| Formula | Space group | Functional | Remark | Result |
|---|---|---|---|---|
| Ba3 C3 N3 Rh1 | #176 | r2SCAN with spin–orbit coupling | The undoped crystal's own electrons and holes change the coefficient by 10 μV/K or more up to 10¹⁹ per cm³ at 600 K and up to 10²⁰ at 900 K, and the second set's often at heavier doping and lower temperature too. Those values, of which some even have their sign reversed, hang on the gap, and on giving electrons and holes the same relaxation time. r2SCAN usually makes a gap too narrow. HSE06 gives these bands a gap of 0.97 eV | intrinsic charge-carrier density (n_i, 300 K) 1.4e+15 per cm³; intrinsic charge-carrier density (n_i, 600 K) 8.3e+17 per cm³; intrinsic charge-carrier density (n_i, 900 K) 8.5e+18 per cm³ |
| platinum silicide (Pt3Si) | #62 | r2SCAN with spin–orbit coupling | The undoped crystal's own electrons and holes change the coefficient by 10 μV/K or more up to 10²¹ per cm³ at 300 K, up to 10²¹ at 600 K and up to 10²¹ at 900 K, and the second set's often at heavier doping and lower temperature too. Those values hang on the overlap, and on giving electrons and holes the same relaxation time | intrinsic charge-carrier density (n_i, 300 K) 8.6e+20 per cm³; intrinsic charge-carrier density (n_i, 600 K) 9.9e+20 per cm³; intrinsic charge-carrier density (n_i, 900 K) 1.2e+21 per cm³ |
| As1 Cu3 O4 | #215 | HSE06 with spin–orbit coupling | - | intrinsic charge-carrier density (n_i, 300 K) 4e+16 per cm³; intrinsic charge-carrier density (n_i, 600 K) 3.8e+18 per cm³; intrinsic charge-carrier density (n_i, 900 K) 2.2e+19 per cm³ |
| magnesium silicide (Mg2Si) | #225 | HSE06 with spin–orbit coupling | - | intrinsic charge-carrier density (n_i, 300 K) 5.2e+14 per cm³; intrinsic charge-carrier density (n_i, 600 K) 3.4e+17 per cm³; intrinsic charge-carrier density (n_i, 900 K) 4e+18 per cm³ |
| CaSn5Te6 | C2/m | HSE06 with spin–orbit coupling | - | intrinsic charge-carrier density (n_i, 300 K) 7.1e+13 per cm³; intrinsic charge-carrier density (n_i, 600 K) 6.3e+16 per cm³; intrinsic charge-carrier density (n_i, 900 K) 1.2e+18 per cm³ |
| Zr3Ni4Sb2As2 | I-42m | HSE06 with spin–orbit coupling | - | intrinsic charge-carrier density (n_i, 600 K) 4.6e+16 per cm³; intrinsic charge-carrier density (n_i, 900 K) 1.3e+18 per cm³ |
| BTe | R-3m | HSE06 with spin–orbit coupling | - | intrinsic charge-carrier density (n_i, 900 K) 7.4e+14 per cm³ |
| Cd1 Cu2 S2 Se2 Si1 | #42 | r2SCAN with spin–orbit coupling | The undoped crystal's own electrons and holes change the coefficient by 10 μV/K or more up to 10¹⁸ per cm³ at 900 K, and the second set's often at heavier doping and lower temperature too. Those values hang on the gap, and on giving electrons and holes the same relaxation time. r2SCAN usually makes a gap too narrow. HSE06 gives these bands a gap of 1.86 eV | intrinsic charge-carrier density (n_i, 600 K) 1.1e+15 per cm³; intrinsic charge-carrier density (n_i, 900 K) 8.4e+16 per cm³ |